DFT results

We ran HSE06 on GaBSi4P2 (space group No. 82) and found that its computed band gap Eg is 0.9 eV.
When the (11-20) surface of InAlSe2 (space group R3m) (9.3 Å film) is calculated with r²SCAN-L, the computed band gap Eg is 0.8 eV.
When Co6Al5Ge (space group Cmmm) is calculated with HSE06, the computed band gap Eg is 0.0 eV.
We ran revTPSS on Zr4SO3H4Br4 (space group R3m) and found that its computed band gap Eg is 3.0 eV.
When HgCd4Se5 (space group No. 160) is calculated with HSE06, the computed band gap Eg is 1.0 eV.
We ran r2SCAN on a (11-20) surface slab of potassium hexafluoroplatinate(V) (KPtF6) (about 7 Å thick, with Cl for the outermost F) and found that its computed band gap Eg is 0.0 eV.
When InCoTi2 (space group No. 2) is calculated with HSE06, the computed band gap Eg is 0.0 eV.
When the (100) surface of AuV8 (space group No. 139) (13.3 Å film) is calculated with HISS, the computed band gap Eg is 0.0 eV.
We ran HSE06 on the (10-10) surface of AlAuS2 (space group No. 166) (10.2 Å film) (remark: doubtful: the gap is so narrow that the bands may be crossed or inverted) and found that its computed band gap Eg is 0.1 eV.
When the (110) surface of Sc2S (space group No. 129) (10.2 Å film) is calculated with HSE06, the computed band gap Eg is 0.0 eV.
When BaSrSn4O6 (space group Amm2) is calculated with PBEsol, the computed band gap Eg is 0.5 eV.
We ran HSE06 on InCo (space group No. 191) and found that its computed band gap Eg is 0.0 eV.
When the (110) surface of In2SeS (space group No. 31) (11.4 Å film) is calculated with HSE06, the computed band gap Eg is 1.3 eV.
When the (010) surface of AgNiSe3 (space group No. 12) (11.6 Å film) is calculated with HSE06, the computed band gap Eg is 0.0 eV.
We ran HISS on the (11-20) surface of GaMnInF6 (space group No. 149) (5.4 Å film) and found that its computed band gap Eg is 5.2 eV.
When the (100) surface of VNb5 (space group No. 12) (19.4 Å film) is calculated with HSE06, the computed band gap Eg is 0.0 eV.